DFT results

With HSE12s, we obtain for Na2ScCoO4 (P2/m) a calculated band-gap energy of 4.47 eV.
Calculations on 2H-barium nickel trioxide (biaxial ε∥ = -2%, (0001) plane) with TASK yield a calculated band-gap energy of 1.60 eV.
With HSE06 hybrid DFT, we obtain for Ruddlesden–Popper La₃Co₂O₇ (remark: doubtful) a calculated band-gap energy of 0.83 eV.
With PBEsol+DMFT, we obtain for C10H2CuF12O4 (P-1) (at 2 GPa) a calculated band-gap energy of 2.38 eV.
Calculations on C₈H₆BrN₃O₂ (P-1, triclinic) (at 1 gigapascals) with r²SCAN0 yield a calculated band-gap energy of 4.59 eV.
Calculations on Ca₂Mo₂NO₅ (P4/mmm, tetragonal) with r2SCAN meta-GGA yield a calculated band-gap energy of 0.00 eV.
With HSE06 hybrid DFT, we obtain for Ag₃Al₅ (Pmmm, orthorhombic) a calculated band-gap energy of 0.00 eV.
With DFT-LDA, we obtain for RbMnC₃N₃ (Fm-3m, cubic) (with the lattice vectors of CsMnC₃N₃) a calculated band-gap energy of 0.00 eV.